Computed values

non-crystalline InGaZnO4, H atom (neighbours In at 1.79 Å (which has 5 O); nearest O at 2.63 and 2.66 Å) at an O vacancy holding one H (charge -1; as H on metal; the missing O was bonded to 1 In, 1 Ga and 1 Zn; nearest metals In at 1.8 Å, Zn at 1.9 Å, Ga at 2.1 Å, In at 2.7 Å and In at 3.5 Å) | LAK on r2SCAN geometries (remark: such values missed their lab check, which had only other elements; a learned potential made the glass; it may ionize in a larger cell; metals trap two of the electrons, and in HSE06 such forms are almost never as stable as charge +1) | ²H C_Q 0.061 MHz | quadrupolar asymmetry 0.08